DFT results

Task: estimate the PBEsol result for LaTiAlGe2 [I-4m2] (remark: doubtful).
Answer: resistivity ρ at 300 K 72 μΩ·cm

Q: What does r2SCAN give for L12 Au3Li?
A: The resistivity ρ at 300 K is 8 μΩ·cm.

Q: What does r2SCAN give for NiSi2 [Fm-3m]?
A: The resistivity ρ at 300 K is 12 μΩ·cm.
As measured, NiSi2 (Fm-3m) has a resistivity of 50 μΩ cm (approximate value, silicide formed at 750 C).

Q: What does PBEsol give for CaAg2Si2 [I4/mmm]?
A: The resistivity ρ at 300 K is 8 μΩ·cm.

Task: estimate the PBEsol result for NbRhIr2 [P4/mmm] (at the lattice parameters of NbRhCo2).
Answer: resistivity ρ at 300 K 4 μΩ·cm

Q: What does r2SCAN give for Pd3Pt [I4/mmm] (at the lattice parameters of Rh3Pt)?
A: The resistivity ρ at 300 K is 10 μΩ·cm.

Task: estimate the PBEsol result for LiPtAl2 [Fm-3m].
Answer: resistivity ρ at 300 K 6 μΩ·cm

Q: What does PBEsol give for HfNi5Al4 [P4/mmm]?
A: The resistivity ρ at 300 K is 12 μΩ·cm.